| Crystal | System | Theory | Remark | Result |
|---|---|---|---|---|
| isolated neutral V–Zr diatomic system | state: lowest found, energy reference: free atoms | scalar-relativistic Hartree-Fock | not checked against measurements | interaction energy (0.6 Å apart) 889.8 eV; interaction energy (0.7 Å apart) 527.6 eV; interaction energy (0.8 Å apart) 310.9 eV; interaction energy (0.9 Å apart) 186.2 eV; interaction energy (1 Å apart) 116.2 eV; interaction energy (1.1 Å apart) 73.03 eV |
| an isolated pair of neutral Cu and Pd atoms | lowest electronic state found, relative to the separate atoms | scalar-relativistic ωB97M-V | not checked against measurements | interaction energy (0.7 Å apart) 591.2 eV; interaction energy (0.8 Å apart) 349.1 eV; interaction energy (0.9 Å apart) 215.2 eV; interaction energy (1 Å apart) 134.9 eV; interaction energy (1.1 Å apart) 84.88 eV; interaction energy (1.2 Å apart) 53.57 eV |
| isolated neutral Ni–Kr diatomic system | state: lowest found, energy reference: free atoms | scalar-relativistic LDA | not checked against measurements | interaction energy (2 Å apart) -0.370 eV; interaction energy (2.2 Å apart) -0.449 eV; interaction energy (2.4 Å apart) -0.255 eV; interaction energy (2.6 Å apart) -0.267 eV; interaction energy (2.8 Å apart) -0.232 eV |
| isolated neutral Ge–Rb diatomic system | state: lowest found, energy reference: free atoms | scalar-relativistic PBE0 | not checked against measurements | interaction energy (0.3 Å apart) 7674.9 eV; interaction energy (0.35 Å apart) 5148.6 eV; interaction energy (0.4 Å apart) 3600.8 eV; interaction energy (0.45 Å apart) 2565.9 eV; interaction energy (0.5 Å apart) 1881.1 eV; interaction energy (0.6 Å apart) 1070.1 eV |
| an isolated pair of neutral K and Ir atoms | lowest electronic state found, relative to the separate atoms | scalar-relativistic r²SCAN | not checked against measurements | interaction energy (0.3 Å apart) 8392.5 eV; interaction energy (0.35 Å apart) 5626.3 eV; interaction energy (0.4 Å apart) 3880.7 eV; interaction energy (0.45 Å apart) 2732.2 eV; interaction energy (0.5 Å apart) 1970.6 eV; interaction energy (0.6 Å apart) 1095.8 eV |
| isolated neutral Se–Ta diatomic system | state: lowest found, energy reference: free atoms | scalar-relativistic LDA | not checked against measurements; lacks spin-orbit coupling, which matters here | interaction energy (1 Å apart) 188.7 eV; interaction energy (1.1 Å apart) 119.2 eV; interaction energy (1.2 Å apart) 76.07 eV; interaction energy (1.3 Å apart) 47.66 eV; interaction energy (1.4 Å apart) 28.93 eV; interaction energy (1.5 Å apart) 15.96 eV |
| an isolated pair of neutral Al and In atoms | lowest electronic state found, relative to the separate atoms | scalar-relativistic r²SCAN | not checked against measurements | interaction energy (1.1 Å apart) 68.22 eV; interaction energy (1.2 Å apart) 44.74 eV; interaction energy (1.3 Å apart) 29.94 eV; interaction energy (1.4 Å apart) 20.26 eV; interaction energy (1.5 Å apart) 13.69 eV; interaction energy (1.6 Å apart) 9.102 eV |
| isolated neutral Ne–Cs diatomic system | state: lowest found, energy reference: free atoms | scalar-relativistic PBE0 | not checked against measurements | interaction energy (0.6 Å apart) 621.0 eV; interaction energy (0.7 Å apart) 387.6 eV; interaction energy (0.8 Å apart) 241.1 eV; interaction energy (0.9 Å apart) 149.6 eV; interaction energy (1 Å apart) 94.85 eV; interaction energy (1.1 Å apart) 62.15 eV |
| isolated neutral Se–Au diatomic system | state: lowest found, energy reference: free atoms | scalar-relativistic LDA | not checked against measurements | interaction energy (0.35 Å apart) 9181.0 eV; interaction energy (0.4 Å apart) 6317.0 eV; interaction energy (0.45 Å apart) 4456.6 eV; interaction energy (0.5 Å apart) 3174.1 eV; interaction energy (0.6 Å apart) 1670.1 eV; interaction energy (0.7 Å apart) 948.8 eV |
| isolated neutral Y–In diatomic system | state: lowest found, energy reference: free atoms | scalar-relativistic CCSD(T) | not checked against measurements; less sure, as one determinant describes the pair poorly | interaction energy (2.2 Å apart) 2.009 eV; interaction energy (2.4 Å apart) 0.164 eV; interaction energy (2.6 Å apart) -0.736 eV |
| isolated neutral Mg–Sr diatomic system | state: lowest found, energy reference: free atoms | scalar-relativistic r²SCAN | not checked against measurements | interaction energy (0.2 Å apart) 8664.4 eV; interaction energy (0.25 Å apart) 5408.6 eV; interaction energy (0.3 Å apart) 3530.7 eV; interaction energy (0.35 Å apart) 2410.3 eV; interaction energy (0.4 Å apart) 1717.7 eV; interaction energy (0.45 Å apart) 1269.2 eV |
| an isolated pair of neutral P and As atoms | lowest electronic state found, relative to the separate atoms | scalar-relativistic ωB97M-V | not checked against measurements | interaction energy (1.8 Å apart) -3.660 eV; interaction energy (2 Å apart) -4.290 eV |
| isolated neutral Se–Y diatomic system | state: lowest found, energy reference: free atoms | scalar-relativistic LDA | not checked against measurements | interaction energy (1.3 Å apart) 47.71 eV; interaction energy (1.4 Å apart) 30.95 eV; interaction energy (1.5 Å apart) 19.32 eV; interaction energy (1.6 Å apart) 10.96 eV; interaction energy (1.8 Å apart) 0.907 eV; interaction energy (2 Å apart) -3.751 eV |
| isolated neutral Cr–Ba diatomic system | state: lowest found, energy reference: free atoms | scalar-relativistic MP2 | not checked against measurements | interaction energy (0.4 Å apart) 3969.4 eV; interaction energy (0.45 Å apart) 2850.9 eV; interaction energy (0.5 Å apart) 2047.3 eV; interaction energy (0.6 Å apart) 1103.8 eV; interaction energy (0.7 Å apart) 646.9 eV; interaction energy (0.8 Å apart) 404.6 eV |
| an isolated pair of neutral Be and Ga atoms | lowest electronic state found, relative to the separate atoms | scalar-relativistic MP2 | not checked against measurements | interaction energy (1.4 Å apart) 5.658 eV; interaction energy (1.5 Å apart) 3.716 eV; interaction energy (1.6 Å apart) 2.388 eV; interaction energy (1.8 Å apart) 0.976 eV; interaction energy (2 Å apart) 0.264 eV; interaction energy (2.2 Å apart) -0.111 eV |
| isolated neutral Ni–Tc diatomic system | state: lowest found, energy reference: free atoms | scalar-relativistic MP2 | not checked against measurements; less sure, as one determinant describes the pair poorly | interaction energy (2 Å apart) -1.816 eV |
| isolated neutral Tl–Pb diatomic system | state: lowest found, energy reference: free atoms | scalar-relativistic ωB97M-V | not checked against measurements | interaction energy (0.45 Å apart) 8525.6 eV; interaction energy (0.5 Å apart) 5975.8 eV; interaction energy (0.6 Å apart) 3200.9 eV; interaction energy (0.7 Å apart) 1841.2 eV; interaction energy (0.8 Å apart) 1100.0 eV; interaction energy (0.9 Å apart) 679.0 eV |
| an isolated pair of neutral Si and Ag atoms | lowest electronic state found, relative to the separate atoms | scalar-relativistic ωB97M-V | not checked against measurements | interaction energy (0.5 Å apart) 1227.3 eV; interaction energy (0.6 Å apart) 703.6 eV; interaction energy (0.7 Å apart) 430.6 eV; interaction energy (0.8 Å apart) 272.4 eV; interaction energy (0.9 Å apart) 167.3 eV; interaction energy (1 Å apart) 102.2 eV |
| an isolated pair of neutral Ge and Ir atoms | lowest electronic state found, relative to the separate atoms | scalar-relativistic LDA | not checked against measurements | interaction energy (0.8 Å apart) 489.4 eV; interaction energy (0.9 Å apart) 296.6 eV |
| an isolated pair of neutral Fe and Tl atoms | lowest electronic state found, relative to the separate atoms | scalar-relativistic PBE0 | not checked against measurements; lacks spin-orbit coupling, which matters here | interaction energy (1.6 Å apart) 14.74 eV; interaction energy (1.8 Å apart) 5.759 eV; interaction energy (2 Å apart) 1.591 eV; interaction energy (2.2 Å apart) -0.238 eV; interaction energy (2.4 Å apart) -0.964 eV |
| isolated neutral Mg–Y diatomic system | state: lowest found, energy reference: free atoms | scalar-relativistic PBE0 | not checked against measurements | interaction energy (1.1 Å apart) 68.77 eV; interaction energy (1.2 Å apart) 48.00 eV; interaction energy (1.3 Å apart) 33.42 eV; interaction energy (1.4 Å apart) 23.49 eV; interaction energy (1.5 Å apart) 16.78 eV; interaction energy (1.6 Å apart) 12.12 eV |
| Bi–Bi pair (neutral atoms, isolated) | state: lowest found, energy reference: free atoms | scalar-relativistic ωB97M-V | not checked against measurements | interaction energy (0.45 Å apart) 8765.0 eV; interaction energy (0.5 Å apart) 6185.6 eV; interaction energy (0.6 Å apart) 3353.4 eV; interaction energy (0.7 Å apart) 1952.2 eV; interaction energy (0.8 Å apart) 1184.1 eV; interaction energy (0.9 Å apart) 739.4 eV |
| isolated neutral P–Zn diatomic system | state: lowest found, energy reference: free atoms | scalar-relativistic r²SCAN | not checked against measurements | interaction energy (0.2 Å apart) 8563.6 eV; interaction energy (0.25 Å apart) 5358.4 eV; interaction energy (0.3 Å apart) 3496.6 eV; interaction energy (0.35 Å apart) 2350.5 eV; interaction energy (0.4 Å apart) 1634.4 eV; interaction energy (0.45 Å apart) 1177.9 eV |
| an isolated pair of neutral Be and Os atoms | lowest electronic state found, relative to the separate atoms | scalar-relativistic CCSD(T) | not checked against measurements | interaction energy (0.45 Å apart) 660.9 eV; interaction energy (0.5 Å apart) 481.5 eV; interaction energy (0.6 Å apart) 270.1 eV |